Relaxed structures from a DFT study of the reaction O-H* + SiMe(OMe)3 → O-SiMe(OMe)2* + MeOH (first ligand exchange) on hydroxylated α-Al2O3(0001), with 15.3 bridging OH per nm²

They can include metastable forms, forms that only their symmetry keeps from distorting, and reference structures, such as a clean host or a free molecule. Many lattices were held, and may come from another functional. Learned potentials proposed many of the starting structures, and made any amorphous part.

A slab (49 Al, 4 C, 33 H, 87 O and 1 Si atoms), relaxed in r2SCAN+rVV10 with the first 35 atoms held:
174
Lattice="12.5758 0 0 -6.2879 10.891 0 0 0 27.5" pbc="T T F"
Al 0.001 0 6
Al 8.085 1.556 6
Al 3.594 3.112 6
Al -0.897 4.668 6
Al 7.187 6.224 6
Al 2.696 7.78 6
Al -1.796 9.335 6
O 11.002 0.59 6.137
O 1.299 1.069 6.137
O 3.871 1.453 6.137
O 6.511 2.146 6.137
O 9.383 2.625 6.137
O -0.621 3.009 6.137
O 2.019 3.702 6.137
O 4.892 4.181 6.137
O 7.464 4.565 6.137
O -2.472 5.258 6.137
O 0.401 5.737 6.137
O 2.972 6.121 6.137
O 5.612 6.814 6.137
O -4.091 7.293 6.137
O -1.519 7.677 6.137
O 1.121 8.369 6.137
O 3.994 8.848 6.137
O 6.565 9.233 6.137
O -3.37 9.925 6.137
O -0.498 10.404 6.137
O 2.074 10.789 6.137
Al 5.391 1.038 7.002
Al 0.899 2.594 7.002
Al 8.984 4.149 7.002
Al 4.492 5.705 7.002
Al 0.001 7.261 7.002
Al -4.491 8.817 7.002
Al 3.594 10.373 7.002
Al 2.696 0.519 7.279
Al 10.78 2.075 7.279
Al 6.288 3.631 7.279
Al 1.797 5.187 7.278
Al -2.694 6.743 7.279
Al 5.39 8.299 7.279
Al 0.898 9.854 7.278
O 4.275 0.067 8.28
O 6.788 0.559 8.277
O 9.599 0.932 8.278
O -0.216 1.622 8.28
O 2.296 2.115 8.277
O 5.107 2.488 8.278
O 7.869 3.178 8.28
O 10.381 3.671 8.277
O 0.616 4.043 8.278
O 3.378 4.733 8.278
O 5.889 5.227 8.277
O 8.7 5.6 8.278
O -1.114 6.289 8.279
O 1.397 6.781 8.272
O 4.209 7.155 8.276
O 6.97 7.846 8.28
O -3.094 8.338 8.278
O -0.285 8.711 8.275
O 2.481 9.403 8.275
O 4.992 9.895 8.276
O -4.774 10.267 8.279
Al -0.896 4.667 9.149
Al 7.187 6.222 9.15
Al 2.695 7.778 9.143
Al 0.002 -0.001 9.151
Al 8.086 1.555 9.151
Al 3.594 3.111 9.15
Al -1.796 9.333 9.153
Al 5.387 1.038 9.607
Al 0.898 2.595 9.608
Al 8.981 4.149 9.607
Al 4.488 5.706 9.607
Al -0.002 7.261 9.605
Al -4.493 8.819 9.608
Al 3.591 10.373 9.605
O 1.308 8.261 10.445
O 8.361 0.122 10.46
O 11.186 0.476 10.468
O 1.112 0.964 10.464
O 3.869 1.679 10.461
O 6.696 2.034 10.464
O 9.196 2.52 10.465
O -0.622 3.232 10.463
O 2.203 3.591 10.468
O 4.706 4.076 10.463
O 7.463 4.789 10.461
O -2.288 5.143 10.465
O 0.212 5.629 10.46
O 2.968 6.342 10.454
O 5.797 6.7 10.466
O 8.297 7.188 10.464
O -1.522 7.9 10.458
O 3.809 8.743 10.457
O 6.564 9.457 10.463
O -3.186 9.81 10.47
O -0.688 10.298 10.461
Al 2.699 0.517 11.383
Al 10.78 2.072 11.383
Al 6.29 3.629 11.381
Al 1.797 5.189 11.396
Al -2.693 6.741 11.378
Al 5.388 8.296 11.385
Al 0.895 9.85 11.378
Al 12.554 0.02 11.718
Al 8.061 1.572 11.72
Al 3.571 3.134 11.717
Al -0.918 4.685 11.715
Al 7.164 6.244 11.717
Al 2.668 7.793 11.7
Al -1.81 9.355 11.728
O 6.932 0.443 12.596
H 4.83 0.593 12.647
O 9.605 1.097 12.568
O -0.423 1.541 12.626
O 2.452 1.998 12.61
H 0.331 2.158 12.648
O 5.115 2.657 12.562
O 7.664 3.097 12.625
O -2.04 3.553 12.612
H 8.421 3.71 12.643
O 0.62 4.214 12.574
O 3.173 4.654 12.623
O 6.048 5.108 12.613
H 3.914 5.286 12.633
O 8.709 5.769 12.564
O -1.312 6.214 12.615
O 1.536 6.674 12.581
H -0.551 6.825 12.589
O 4.211 7.323 12.55
O 6.765 7.765 12.629
O -2.934 8.218 12.612
H 7.52 8.38 12.647
O -0.264 8.883 12.553
O 2.277 9.321 12.604
O 5.146 9.775 12.614
H 3.026 9.943 12.591
O -4.769 10.437 12.568
O -2.22 10.878 12.626
H 7.27 0.144 13.444
H 2.869 1.703 13.424
H -1.62 3.256 13.424
H 6.473 4.807 13.421
H -2.513 7.924 13.425
H 5.569 9.468 13.421
H 9.762 1.382 13.469
H 5.288 2.921 13.466
H 0.794 4.518 13.466
H 8.866 6.057 13.464
H 1.879 6.517 13.472
H 4.31 7.587 13.466
H -0.008 9.027 13.47
H -4.617 10.733 13.466
H 3.312 9.99 14.716
H -0.574 7.015 14.837
H 3.77 5.288 15.006
O 2.617 6.956 15.218
O 0.58 8.65 15.416
C -0.515 7.755 15.641
C 3.688 6.134 15.69
H 4.636 6.686 15.686
H -1.432 8.35 15.653
C 3.15 9.778 15.775
Si 2.074 8.298 15.985
H 2.695 10.661 16.236
H 4.123 9.622 16.253
H -0.415 7.24 16.602
H 3.484 5.784 16.706
O 1.982 7.841 17.561
H 0.55 9.134 18.354
C 1.544 8.728 18.578
H 2.241 9.564 18.706
H 1.492 8.172 19.516

A slab (49 Al, 4 C, 33 H, 87 O and 1 Si atoms), relaxed in r2SCAN+rVV10 with the first 35 atoms held:
174
Lattice="12.5758 0 0 -6.2879 10.891 0 0 0 27.5" pbc="T T F"
Al 0.001 0 6
Al 8.085 1.556 6
Al 3.594 3.112 6
Al -0.897 4.668 6
Al 7.187 6.224 6
Al 2.696 7.78 6
Al -1.796 9.335 6
O 11.002 0.59 6.137
O 1.299 1.069 6.137
O 3.871 1.453 6.137
O 6.511 2.146 6.137
O 9.383 2.625 6.137
O -0.621 3.009 6.137
O 2.019 3.702 6.137
O 4.892 4.181 6.137
O 7.464 4.565 6.137
O -2.472 5.258 6.137
O 0.401 5.737 6.137
O 2.972 6.121 6.137
O 5.612 6.814 6.137
O -4.091 7.293 6.137
O -1.519 7.677 6.137
O 1.121 8.369 6.137
O 3.994 8.848 6.137
O 6.565 9.233 6.137
O -3.37 9.925 6.137
O -0.498 10.404 6.137
O 2.074 10.788 6.137
Al 5.39 1.038 7.002
Al 0.899 2.594 7.002
Al 8.984 4.149 7.002
Al 4.492 5.705 7.002
Al 0.001 7.261 7.002
Al -4.49 8.817 7.002
Al 3.594 10.373 7.002
Al 2.695 0.519 7.279
Al 10.78 2.074 7.279
Al 6.289 3.631 7.278
Al 1.798 5.187 7.279
Al -2.694 6.742 7.28
Al 5.39 8.298 7.279
Al 0.899 9.854 7.279
O 4.276 0.067 8.28
O 6.788 0.56 8.277
O 9.599 0.932 8.278
O -0.215 1.622 8.28
O 2.296 2.114 8.277
O 5.108 2.488 8.278
O 7.869 3.178 8.28
O 10.381 3.671 8.278
O 0.616 4.043 8.277
O 3.378 4.733 8.276
O 5.89 5.227 8.276
O 8.7 5.599 8.278
O -1.115 6.291 8.279
O 1.396 6.783 8.275
O 4.209 7.155 8.277
O 6.971 7.847 8.279
O -3.093 8.339 8.278
O -0.283 8.712 8.277
O 2.479 9.402 8.279
O 4.991 9.894 8.278
O -4.774 10.267 8.279
Al 8.088 1.555 9.149
Al 3.594 3.111 9.146
Al 7.186 6.223 9.149
Al -1.794 9.334 9.148
Al -0.895 4.667 9.15
Al 2.695 7.777 9.152
Al -6.288 10.889 9.153
Al 5.389 1.039 9.606
Al 0.895 2.593 9.608
Al 8.982 4.151 9.606
Al 4.488 5.709 9.607
Al 0 7.261 9.607
Al -4.496 8.819 9.608
Al 3.592 10.369 9.609
O 2.962 6.341 10.446
O 8.361 0.123 10.46
O 11.187 0.478 10.466
O 1.112 0.964 10.465
O 3.87 1.678 10.46
O 6.696 2.034 10.465
O 9.196 2.521 10.463
O -0.622 3.232 10.463
O 2.203 3.587 10.464
O 4.707 4.076 10.459
O 7.464 4.79 10.461
O -2.287 5.144 10.466
O 0.209 5.628 10.458
O 5.802 6.7 10.462
O 8.301 7.188 10.463
O -1.518 7.903 10.462
O 1.303 8.259 10.463
O 3.803 8.739 10.463
O 6.562 9.456 10.465
O -3.186 9.813 10.466
O -0.684 10.301 10.462
Al 2.695 0.519 11.382
Al 10.782 2.072 11.383
Al 6.29 3.632 11.378
Al 1.795 5.188 11.383
Al -2.69 6.741 11.379
Al 5.383 8.294 11.396
Al 0.902 9.851 11.381
Al 12.554 0.016 11.724
Al 8.063 1.578 11.715
Al 3.573 3.132 11.71
Al -0.917 4.686 11.719
Al 7.168 6.246 11.714
Al 2.674 7.788 11.723
Al -1.819 9.357 11.713
O 4.218 7.325 12.539
O 6.944 0.442 12.611
H 4.825 0.603 12.639
O 9.603 1.104 12.566
O -0.423 1.541 12.628
O 2.456 2 12.612
O 5.116 2.659 12.56
O 7.662 3.1 12.625
O -2.041 3.553 12.609
H 8.42 3.711 12.642
O 0.622 4.216 12.576
O 3.177 4.658 12.606
O 6.048 5.113 12.614
H 3.921 5.288 12.61
O 8.709 5.767 12.563
O -1.317 6.212 12.624
O 1.537 6.662 12.58
H -0.553 6.818 12.636
O 6.771 7.769 12.623
O -2.937 8.22 12.609
H 7.519 8.393 12.635
O -0.281 8.89 12.576
O 2.271 9.319 12.623
O 5.129 9.782 12.595
H 3.041 9.918 12.64
O -4.765 10.436 12.566
O -2.217 10.879 12.625
H 0.33 2.159 12.652
H 7.376 0.151 13.42
H 2.875 1.695 13.422
H -1.624 3.261 13.425
H 6.476 4.801 13.417
H -2.51 7.922 13.417
H 9.768 1.381 13.467
H 5.29 2.915 13.466
H 0.782 4.525 13.471
H 8.885 6.037 13.465
H 1.837 6.403 13.463
H 4.393 7.325 13.488
H -0.152 9.231 13.462
H 5.445 9.481 13.45
H -4.607 10.707 13.471
H 3.449 3.896 14.74
H 6.543 7.19 14.893
H 1.845 8.346 14.866
O 4.585 6.813 15.327
O 1.993 6.34 15.406
H 0.346 7.554 15.412
C 1.42 7.643 15.59
C 5.961 6.762 15.711
C 3.63 4.101 15.801
H 6.286 5.728 15.878
H 4.635 3.761 16.071
Si 3.431 5.912 16.061
H 2.913 3.526 16.393
H 6.117 7.329 16.634
H 1.593 8.004 16.61
O 3.505 6.339 17.642
H 1.607 5.906 18.392
C 2.668 5.758 18.63
H 2.856 4.683 18.733
H 2.882 6.242 19.585

A slab (49 Al, 3 C, 29 H, 86 O and 1 Si atoms), relaxed in r2SCAN+rVV10 with the first 35 atoms held:
168
Lattice="12.5758 0 0 -6.2879 10.891 0 0 0 27.5" pbc="T T F"
Al 0.001 0 6
Al 8.085 1.556 6
Al 3.594 3.112 6
Al -0.897 4.668 6
Al 7.187 6.224 6
Al 2.696 7.78 6
Al -1.796 9.335 6
O 11.002 0.59 6.137
O 1.299 1.069 6.137
O 3.871 1.453 6.137
O 6.511 2.146 6.137
O 9.383 2.625 6.137
O -0.621 3.009 6.137
O 2.019 3.702 6.137
O 4.892 4.181 6.137
O 7.464 4.565 6.137
O -2.472 5.258 6.137
O 0.401 5.737 6.137
O 2.972 6.121 6.137
O 5.612 6.814 6.137
O -4.091 7.293 6.137
O -1.519 7.677 6.137
O 1.121 8.369 6.137
O 3.994 8.848 6.137
O 6.565 9.233 6.137
O -3.37 9.925 6.137
O -0.498 10.404 6.137
O 2.074 10.789 6.137
Al 5.391 1.038 7.002
Al 0.899 2.594 7.002
Al 8.984 4.149 7.002
Al 4.492 5.705 7.002
Al 0.001 7.261 7.002
Al -4.491 8.817 7.002
Al 3.594 10.373 7.002
Al 2.696 0.518 7.28
Al 10.78 2.074 7.279
Al 6.289 3.63 7.278
Al 1.798 5.187 7.28
Al -2.695 6.743 7.277
Al 5.39 8.299 7.28
Al 0.9 9.855 7.278
O 4.277 0.068 8.279
O 6.788 0.559 8.277
O 9.6 0.932 8.277
O -0.215 1.624 8.281
O 2.296 2.121 8.29
O 5.109 2.489 8.278
O 7.87 3.177 8.278
O 10.382 3.67 8.275
O 0.62 4.042 8.285
O 3.374 4.728 8.282
O 5.885 5.221 8.277
O 8.698 5.598 8.274
O -1.114 6.29 8.275
O 1.399 6.78 8.276
O 4.203 7.15 8.277
O 6.972 7.847 8.273
O -3.091 8.339 8.274
O -0.281 8.711 8.275
O 2.479 9.402 8.274
O 4.992 9.895 8.275
O -4.772 10.269 8.277
Al -0.899 4.668 9.142
Al 7.183 6.223 9.145
Al 2.694 7.781 9.15
Al -1.793 9.333 9.146
Al 0.001 -0.001 9.154
Al 8.088 1.553 9.152
Al 3.603 3.11 9.152
Al 5.394 1.037 9.608
Al 0.897 2.596 9.615
Al 8.973 4.148 9.605
Al 4.488 5.704 9.61
Al 0.002 7.263 9.603
Al -4.494 8.818 9.603
Al 3.592 10.37 9.607
O 5.805 6.71 10.441
O 3.805 8.735 10.447
O 8.363 0.122 10.459
O 11.186 0.476 10.467
O 1.109 0.963 10.463
O 3.868 1.677 10.455
O 6.694 2.036 10.465
O 9.196 2.52 10.461
O -0.622 3.232 10.467
O 2.196 3.602 10.523
O 4.682 4.073 10.477
O 7.459 4.79 10.456
O -2.294 5.145 10.455
O 0.201 5.629 10.454
O 2.964 6.309 10.473
O 8.308 7.187 10.45
O -1.515 7.901 10.457
O 1.315 8.251 10.454
O 6.565 9.459 10.455
O -3.18 9.809 10.458
O -0.678 10.297 10.463
Al 2.694 0.505 11.367
Al 10.777 2.065 11.386
Al 6.287 3.639 11.394
Al 1.759 5.195 11.397
Al -2.692 6.746 11.375
Al 5.394 8.296 11.388
Al 0.917 9.841 11.381
Al 12.55 0.006 11.73
Al 8.058 1.582 11.719
Al 3.583 3.113 11.723
Al -0.948 4.682 11.698
Al 7.187 6.251 11.706
Al 2.707 7.777 11.717
Al -1.807 9.355 11.713
O 6.008 5.156 12.525
O 6.951 0.43 12.609
H 4.829 0.6 12.64
O 9.6 1.103 12.567
O -0.423 1.535 12.631
O 2.451 1.964 12.589
O 5.122 2.649 12.568
O 7.646 3.102 12.622
O 10.525 3.548 12.606
O 0.575 4.26 12.62
O 8.719 5.764 12.551
O -1.319 6.213 12.613
H 4.51 6.419 12.572
O 1.552 6.661 12.568
H -0.569 6.835 12.61
O 4.247 7.354 12.574
O 6.79 7.771 12.602
O -2.932 8.224 12.601
H 7.538 8.392 12.621
O -0.268 8.874 12.565
O 2.289 9.301 12.616
O 5.121 9.769 12.584
H 3.054 9.903 12.644
O -4.763 10.421 12.551
O -2.213 10.874 12.62
H 0.34 2.138 12.653
H 8.384 3.734 12.666
O 3.178 4.563 12.805
H 7.374 0.143 13.424
H 2.858 1.617 13.388
H -1.626 3.262 13.419
H 0.554 4.747 13.449
H -2.528 7.925 13.42
H 5.405 9.393 13.422
H 9.763 1.38 13.469
H 5.332 2.926 13.465
H 6.036 4.972 13.47
H 8.864 6.023 13.461
H 1.813 6.513 13.49
H -0.115 9.17 13.464
H -4.593 10.639 13.467
Si 3.23 4.57 14.416
H 1.343 3.001 14.814
O 4.823 4.447 14.88
H 2.948 8.008 14.86
O 2.612 5.975 15.017
H 4.388 7.061 15.243
C 2.287 3.237 15.307
H 2.865 2.308 15.37
C 3.315 7.152 15.43
H 2.079 3.557 16.332
C 5.174 4.303 16.252
H 6.258 4.402 16.336
H 3.128 7.305 16.497
H 4.879 3.32 16.633
H 4.701 5.076 16.868
